First-principles data

Formula, Space group, Theory, E_f [eV/atom]
Co3O3(OH), Pm, r2SCAN+U, -1.1